Computed values

| crystal | symmetry | system | theory | remark | result |
|---|---|---|---|---|---|
| α-LiSiNO(100) surface | - | 13.1 Å film | r2SCAN meta-GGA | - | electron affinity χ 2.00 eV |
| HfSnSi2O8 | I-4m2, no. 119 | neutral Si-on-Sn antisite (Si_{Sn}), 48-atom cell, from the pure elements | GGA-PBE | doubtful | E_f -0.24 eV |
| MoIr | P-6m2, no. 187 | neutral N interstitial defect (N_{i}), 36-atom cell, Mo-rich | GGA-PBE | doubtful: it includes the strain energy of another functional's geometry | E_f 1.97 eV |
| Sn3S5Se | P3m1 | Cl substituting for S (site 5 of 5), 1 in 20 | r2SCAN+rVV10 | doubtful: it includes the strain energy of another functional's geometry | energy of substitution -0.13 eV |